Computed values

Within LAK with a full core hole on r2SCAN geometries, an O atom (neighbours Ga at 1.81 Å (which has 4 O), Zn at 1.95 Å (4 O), Zn at 1.95 Å (4 O)) in a-InGaZnO (In:Ga:Zn = 1:1:4) (defect-free, quenched sample 5, 1 eV broadening, energy scale calibrated to ZnO's measured peak) (remark: not checked against measurements; a learned potential made the glass) is found to have an O K-edge absorption cross section at the 1st of 3 peaks of 1.03 Mb, an absolute height of the 2nd of 3 peaks in the oxygen K-edge absorption spectrum of 0.50 Mb and an absolute height of the 3rd of 3 oxygen K-edge absorption peaks of 0.48 Mb.